Computed values

trigonal Mo2 S2 Se2 Te2 W1 (space group P3m1, trigonal) (-1% isotropic strain within the (0001) plane) was studied in DFT (PBEsol) (remark: doubtful: the gap is so narrow that the bands may be crossed or inverted), where its theoretical Eg equals 0.05 eV.

Within DFT (LDA), Zr6PdSe2 (space group P-62m) (at 5 GPa) is found to have an average DOS within approximately ±0.2 eV of the Fermi level of 0.584 states/eV per atom.

Within hybrid DFT (HSE06), CaLaRh4Ge4 (space group P4/mmm) is found to have a theoretical Eg of 0.00 eV.

tetragonal P1 S1 Sb1 (space group P4/nmm, tetragonal) was studied in LDA (VWN), where its average DOS within approximately ±0.2 eV of the Fermi level equals 0.278 states/eV per atom.

tetragonal Cu1 Hf1 Si2 (space group P4/nmm, tetragonal) was studied in hybrid DFT (HSE06), where its formation energy from the elements equals -0.48 eV atom⁻¹.

rhombohedral Si5 Sn1 (space group R32, rhombohedral) (at the lattice parameters of GeSi5) was studied in PET-OMat-S (machine-learned potential), where its B0 equals 97 GPa.

rhombohedral Hg4 Se1 Te4 Zn1 (space group R3m, rhombohedral) (uniaxial strain ε = -0.5% along [0001]) was studied in Stillinger-Weber (force field), where its V/N equals 31.3 Å^3/atom.

Ba4Sb2S (space group I4/mmm) was studied in r²SCAN+SOC, where its theoretical Eg equals 0.86 eV.

NbSn2S2Se4 (space group P3m1) (+2.4% biaxial strain in the (0001) plane, other dimensions held) was studied in r²SCAN+D3(BJ), where its average DOS within approximately ±0.2 eV of the Fermi level equals 0.626 states/eV per atom, its ΔE vs. the undeformed cell equals 13.90 meV per atom and its average of the two in-plane principal stresses (tension taken as positive) equals 3.756 GPa.

monoclinic Na2 S3 Sb2 Se1 (space group C2/m, monoclinic) was studied in DFT (r2SCAN), where its orientationally averaged effective hole mass (harmonic average) equals 1.023 m₀ and its E − E(Pm ordering) equals -1.529 meV per atom.

monoclinic N3 Sc1 W1 (space group C2/m, monoclinic) was studied in DFT (r2SCAN), where its me* equals 0.52 m₀.

rhombohedral Ac1 H1 O1 (space group R-3m, rhombohedral) was studied in MACE-MPA-0 (machine-learned potential), where its B0 equals 58 GPa.